Within rev-vdW-DF2, the reaction cyclo[C(CH2CH3)CH2CHCHCHCH]* → PhEt* + H* on Ru(10-15) (PhEt: ethylbenzene) (remark: not checked against measurements) is found to have a reaction energy at infinite separation of the adsorbed species of -0.52 eV.
the surface reaction cyclo[C(CHCH3)CHCHCHCH]* → cyclo[C(CHCH2)CHCHCHCH]* + H* on a CsCl-type RuSi(110) surface terminated by both Ru and Si was studied in RPBE//rev-vdW-DF2 (remark: not checked against measurements), where its reaction energy at infinite separation of the adsorbed species equals 0.44 eV.
The reaction C6H18NSi2* + H2O → SiMe3(NHSiMe3) + OH* at a full inhibitor layer of hexamethyldisilazane (bound by SiMe3(NHSiMe3) → Si2C6H18N* + ½ H2; 2.0 per nm²) on bare W(110) slab (A = 1.48 nm² per cell) was studied in rev-vdW-DF2//r2SCAN+rVV10 (remark: r2SCAN+rVV10 missed its lab check on layers' densities and losses; some of the layer's molecules broke further as it was packed), where its final-state energy with products adsorbed, relative to reactants at infinite separation equals -0.94 eV, its net reaction energy with reactants and products at infinite separation equals -0.11 eV, its ΔEr for non-interacting reactants going to non-interacting products, with the surface annealed equals -0.46 eV and its desorption energy of the gaseous by-product equals 0.84 eV.
Within r2SCAN+rVV10, the etch step *MoI2 + *I → MoI3(g) (the Mo is an adatom, and takes I from the terrace) on I-covered Mo(110) (0.9 I atoms per nm² on the terrace) (surface area of 1.12 nm² per cell) (remark: not checked against measurements) is found to have a reaction energy with the products still adsorbed of 0.33 eV.
Within rev-vdW-DF2//r2SCAN+rVV10, the reaction [C4H9O3P]H* + Hf(NEtMe)4 → [C4H9O3P]Hf(NEtMe)3* + HNEtMe (Hf(NEtMe)4 = tetrakis(ethylmethylamido)hafnium) at a full inhibitor layer of butylphosphonic acid (bound by BuPO3H2 + OH* → PC4H10O3* + H2O; 3.4 per nm²) on amorphous SiO2 surface bearing 4.1 OH groups per nm² (A = 1.45 nm² per cell) (remark: not checked against measurements; a chelated product may be lower; one patch of a glass that a learned potential made; the slab has a lower form) is found to have a final-state energy with products adsorbed, relative to reactants at infinite separation of -1.55 eV and a net reaction energy with reactants and products at infinite separation of -1.31 eV.
The reaction B-N + H2O → B-OH + H-N of one molecule with one B-N bond in a-SiBCN (8 at.% H, Si28B24N54C8H10 supercell) (minimum over the sampled bonds of this type) was studied in r2SCAN+rVV10 (remark: this method missed its lab check on reaction energies; the glass is a bond-switching model; this glass's gap and easiest reactions may be those of defects), where its reaction energy relative to the gas-phase molecule and the pristine glass (negative = exothermic) equals -2.35 eV.
Within RPBE//rev-vdW-DF2, H loss from CH3CH* to give CH3C* and H* on the Si-terminated (210) facet of HfSi (axis convention b < c < a) (remark: not checked against measurements) is found to have a reaction energy at infinite separation of the adsorbed species of 0.45 eV.
Ta(N(CH3)2)3* → Ta(N(CH3)2)2* + N(CH3)2* on the Al-terminated Al3Ta(110) surface was studied in rev-vdW-DF2 (remark: this method puts whole depositions too far uphill), where its reaction energy at infinite separation of the adsorbed species equals -0.16 eV.
Within rev-vdW-DF2, the elementary step Rh(CH3C(O)CC(CH3)O)* ⟶ Rh* + CH3C(O)CC(CH3)O* on Al/Rh-terminated RhAl(110) (remark: this method puts whole depositions too far uphill) is found to have a reaction energy at infinite separation of the adsorbed species of 0.08 eV.
the reaction cyclo[C(O)CH2CH2CHCHCH2CH2CH]* + O* → cyclo[C(O)CH2CHCHCHCH2CH2CH]* + OH* on Cu(111) was studied in rev-vdW-DF2 (remark: not checked against measurements), where its reaction energy at infinite separation of the adsorbed species equals -0.23 eV.
Within RPBE//rev-vdW-DF2, the surface reaction AlH(CH3)2Br* + TiBr3* → Al(CH3)2Br* + TiHBr3* on the Al-terminated γ-TiAl(110) surface (remark: this method puts whole depositions too far uphill; a bond is so stretched that an adsorbate may be little more than its pieces; may include the slab's own magnetism) is found to have a reaction energy at infinite separation of the adsorbed species of -0.50 eV.
SiCl3N(CH3)2_ads → SiCl2N(CH3)2_ads + Cl_ads on silicon-terminated tetragonal WSi2(112) was studied in RPBE//rev-vdW-DF2 (remark: not checked against measurements), where its reaction energy at infinite separation of the adsorbed species equals -1.34 eV.
Within RPBE//rev-vdW-DF2, SiF3N(CH3)2(ads) → N(CH3)2(ads) + SiF3(ads) on Mo3Si(110) with Si termination (remark: not checked against measurements) is found to have a reaction energy at infinite separation of the adsorbed species of -0.35 eV.
The reaction H* + H* → H2(g) (recombinative desorption) at two neighbouring top atoms (Ge-H and Ge-H) on hydrogen-covered germanium (111) surface (A = 1.25 nm² per surface cell) was studied in HSE06-D3(BJ)//r2SCAN+rVV10 (remark: not checked against measurements), where its ΔE to the non-interacting products (reaction energy) equals 1.70 eV, its ΔEr to the adsorbed product state, prior to desorption equals 1.67 eV and its desorption energy of the gaseous product equals 0.03 eV.
the reaction SiHF3* → SiF3* + H* on Ni/Si-terminated NiSi(111) was studied in optB88-vdW//rev-vdW-DF2 (remark: not checked against measurements), where its reaction energy at infinite separation of the adsorbed species equals -1.11 eV.
The reaction SiH2(g) → SiH2* (addition to dangling bonds; the Si atom bridges the two sites) at the two atoms of the upper terrace's last dimer (bare Si and bare Si) on stepped silicon (001)-(2×1) surface, rebonded SB edge structure, all other surface sites capped by H (A = 4.73 nm² per surface cell) was studied in RPBE//r2SCAN+rVV10 (remark: not checked against measurements; a structure isn't fully relaxed), where its ΔE_rxn from the separated reactants to the product equals -3.21 eV.
Within rev-vdW-DF2, the reaction CHCHO* → HCO* + CH* on Ir(211) (remark: not checked against measurements) is found to have a reaction energy at infinite separation of the adsorbed species of -0.44 eV.
CH2CHC(O)CHCCHC(a) → CHCHC(O)CHCCHC(a) + H(a) on the Ni(111) facet was studied in rev-vdW-DF2 (remark: not checked against measurements), where its reaction energy at infinite separation of the adsorbed species equals 0.08 eV.
Within r2SCAN+rVV10//rev-vdW-DF2, cyclo[CH(SiH)CHCHCHCH](ads) → Cp(ads) + SiH(ads) on the Si-terminated (111) surface of C54-TiSi2 (remark: not checked against measurements; the surface itself rearranges) is found to have a reaction energy at infinite separation of the adsorbed species of -0.06 eV.
Within ωB97M-V//r2SCAN+rVV10, the reaction O-H* + Hf(NMe2)4 → O-Hf(NMe2)3* + HNMe2 (Hf(NMe2)4 = tetrakis(dimethylamido)hafnium) at a full inhibitor layer of butanethiol (bound by BuSH + OH* → C4H9S* + H2O; 3.3 per nm²), less one molecule per cell, on amorphous HfO2 surface bearing 6.7 OH groups per nm² (A = 1.19 nm² per cell) (remark: not checked against measurements; one patch of a glass that a learned potential made) is found to have a final-state energy with products adsorbed, relative to reactants at infinite separation of -2.26 eV.
Within RPBE//r2SCAN+rVV10, the reaction C(CH3)3* → H* + CH2C(CH3)2(g) (β-hydride elimination; the group's β H atom goes to the Ge atom that bore the alkyl) at the two atoms of one dimer (Ge-C(CH3)3 and Ge-H) on otherwise H-covered Si(001)-2×1, with its top layer of Ge (2.36 nm² cell) (remark: not checked against measurements) is found to have a ΔE to the non-interacting products (reaction energy) of 0.31 eV.
Within RPBE//rev-vdW-DF2, B2(a) → 2 B(a), Al3Sc(111), Al/Sc termination (remark: not checked against measurements; the surface itself rearranges; an adsorbed atom has sunk below the surface) is found to have a reaction energy at infinite separation of the adsorbed species of 0.95 eV.
the reaction Ti(NH)Br3* → Ti(HBr)NBr2* on N/Ti-terminated TiN(100) was studied in r2SCAN+rVV10//rev-vdW-DF2 (remark: this method puts whole depositions too far uphill; a bond is so stretched that an adsorbate may be little more than its pieces), where its reaction energy at infinite separation of the adsorbed species equals 2.47 eV.
the reaction SiH3Cl* → SiH3* + Cl* on Si-terminated NiSi2(111) was studied in RPBE//rev-vdW-DF2 (remark: not checked against measurements), where its reaction energy at infinite separation of the adsorbed species equals -0.76 eV.